At the r2SCAN+rVV10 level, HfZrBiSb (space group P-6m2) shows a real part of the dielectric function at 633 nm of 2.3 and a dielectric loss factor ε″ at 633 nm wavelength of 16.
According to r2SCAN, cubic Co1 Ga1 Ni1 Zn1 (space group F-43m) has a real part of the dielectric function at 633 nm of -8.2 and a dielectric loss factor ε″ at 633 nm wavelength of 19.
According to r2SCAN+rVV10, CaLa4Te5 (space group I4/mmm) has a real part of the dielectric function at 633 nm of 1.3 and a dielectric loss factor ε″ at 633 nm wavelength of 3.4.
According to r2SCAN+rVV10, tetragonal Ba2 Ir1 Ru1 Si2 (space group P-4m2) has a real part of the dielectric function at 633 nm of 2.0 and a dielectric loss factor ε″ at 633 nm wavelength of 8.3.